LDA run on AlGaPSb [Pmc2₁] finished: energy of mixing from Al2PSb and Ga2PSb in the Pmc21 structure = 6.284 meV/atom